According to DFT-r2SCAN, an O atom (bonded to 1 In and 3 Zn; 2.66 Å from the defect) at an O vacancy holding two H (charge 0; as two H on metals; the missing O was bonded to 2 In and 1 Ga; nearest metals Ga at 1.8 Å, In at 2.3 Å, Zn at 2.8 Å, In at 2.9 Å and Zn at 3.5 Å) in amorphous InGaZnO4 (cooled at 270 K/ps) (remark: such values missed their lab check; a learned potential made the glass; includes a lasting rearrangement of the glass) has a C_Q (e²qQ/h) of ¹⁷O of 2.23 MHz and an asymmetry parameter of the nuclear quadrupole interaction of 0.78.
At the LAK on r²SCAN geometries level, an O atom (bonded to 2 In and 1 Ga; 2.68 Å from the defect) at an O vacancy holding one H (charge +1; as H on metal; the missing O was bonded to 3 In and 1 Ga; nearest metals Ga at 1.8 Å, In at 2.2 Å, In at 2.3 Å, In at 2.3 Å and In at 3.4 Å) in amorphous In-Ga-Zn oxide (In:Ga:Zn = 5:1:3) (remark: such values missed their lab check; a learned potential made the glass) shows a C_Q (e²qQ/h) of ¹⁷O of -3.80 MHz.
At the LAK on r²SCAN geometries level, an O atom (bonded to 2 In and 2 Zn; 3.51 Å from the defect) at an O vacancy (charge 0; the missing O was bonded to 2 In and 2 Zn; nearest metals In at 2.0 Å, Zn at 2.0 Å, Zn at 2.1 Å, In at 2.4 Å and Zn at 3.4 Å) in non-crystalline In-Zn oxide of metal composition In:Zn = 1:2 (remark: such values missed their lab check; a learned potential made the glass; it may ionize in a larger cell) shows a C_Q (e²qQ/h) of ¹⁷O of 1.86 MHz.
According to DFT-r2SCAN, an O atom (bonded to 3 In at 2.09 to 2.15 Å) in non-crystalline In-Ga oxide of metal composition In:Ga = 2:1 (undefected host, quenched structure no. 1) (remark: such values missed their lab check; a learned potential made the glass) has a C_Q (e²qQ/h) of ¹⁷O of 5.03 MHz and an asymmetry parameter of the nuclear quadrupole interaction of 0.60.
At the DFT-r2SCAN level, an O atom (bonded to 1 Ga and 3 Zn; 3.31 Å from the defect) at interstitial H (charge +1; as a hydroxyl; nearest metals Zn at 2.5 Å, Zn at 2.5 Å, Zn at 2.5 Å, In at 2.6 Å and Zn at 3.1 Å) in amorphous In-Ga-Zn-O (In:Ga:Zn = 1:3:6) (remark: such values missed their lab check; a learned potential made the glass) shows a C_Q (e²qQ/h) of ¹⁷O of 3.30 MHz and an asymmetry parameter of the nuclear quadrupole interaction of 0.59.
At the LAK on r²SCAN geometries level, an O atom (bonded to 3 Ga; 2.94 Å from the defect) at an O vacancy holding one H (charge +1; as H on metal; the missing O was bonded to 1 In and 2 Ga; nearest metals Ga at 2.1 Å, In at 2.3 Å, Ga at 2.7 Å, Ga at 3.3 Å and In at 3.5 Å) in non-crystalline In-Ga oxide of metal composition In:Ga = 3:1 (remark: such values missed their lab check; a learned potential made the glass) shows a C_Q (e²qQ/h) of ¹⁷O of 4.08 MHz.
At the LAK on r²SCAN geometries level, an O atom (bonded to 1 Ga and 3 Zn; 2.70 Å from the defect) at interstitial H (charge -1; as a hydroxyl; nearest metals Zn at 2.3 Å, Zn at 2.4 Å, Ga at 2.5 Å, In at 2.7 Å and In at 3.0 Å) in amorphous In-Ga-Zn-O (In:Ga:Zn = 1:2:1) (remark: such values missed their lab check; a learned potential made the glass; metals trap two of the electrons, and in HSE06 such forms are almost never as stable as charge +1) shows a C_Q (e²qQ/h) of ¹⁷O of 1.79 MHz.
According to DFT-r2SCAN, an O atom (neighbours Ga at 1.86 Å (which has 5 O), Ga at 1.88 Å (6 O), In at 2.07 Å (4 O); 3.52 Å from the defect) at an O vacancy (charge 0; the missing O was bonded to 1 In and 3 Ga; nearest metals In at 1.5 Å, Ga at 1.6 Å, Ga at 2.7 Å, Ga at 2.7 Å and Ga at 3.1 Å) in non-crystalline In-Ga oxide of metal composition In:Ga = 1:1 (remark: such values missed their lab check; a learned potential made the glass; includes a lasting rearrangement of the glass) has a C_Q (e²qQ/h) of ¹⁷O of 4.22 MHz and an asymmetry parameter of the nuclear quadrupole interaction of 0.35.
At the r²SCAN with semicore states level, an O atom (bonded to 1 Ga and 3 Zn at 1.91 to 2.03 Å) in amorphous In-Ga-Zn-O (In:Ga:Zn = 1:1:2) (undefected host, quenched structure no. 1) (remark: such values missed their lab check; a learned potential made the glass; the sign means little, as η is near 1) shows a C_Q (e²qQ/h) of ¹⁷O of 3.70 MHz.
According to DFT-r2SCAN, an O atom (bonded to 1 Ga and 2 Zn; 2.85 Å from the defect) at an O vacancy holding two H (charge +2; as one H on metal and a hydroxyl; the missing O was bonded to 2 Ga and 1 Zn; nearest metals Ga at 1.8 Å, Ga at 1.9 Å, Zn at 2.3 Å, Zn at 2.7 Å and Zn at 3.6 Å) in non-crystalline Ga-Zn oxide of metal composition Ga:Zn = 1:2 (remark: such values missed their lab check; a learned potential made the glass) has a C_Q (e²qQ/h) of ¹⁷O of 5.69 MHz and an asymmetry parameter of the nuclear quadrupole interaction of 0.53.
According to LAK on r²SCAN geometries, an O atom (bonded to 1 Ga and 2 Zn at 1.79 to 1.98 Å) in non-crystalline Ga-Zn oxide of metal composition Ga:Zn = 1:5 (undefected host, quenched structure no. 2) (remark: such values missed their lab check; a learned potential made the glass) has a C_Q (e²qQ/h) of ¹⁷O of 3.71 MHz.
At the LAK on r²SCAN geometries level, an O atom (bonded to 1 In and 3 Zn; 3.36 Å from the defect) at interstitial H (charge +1; as a hydroxyl; nearest metals Zn at 2.5 Å, In at 2.6 Å, Zn at 2.6 Å, Zn at 2.6 Å and Zn at 2.6 Å) in non-crystalline In-Zn oxide of metal composition In:Zn = 1:3 (remark: such values missed their lab check; a learned potential made the glass) shows a C_Q (e²qQ/h) of ¹⁷O of -3.16 MHz.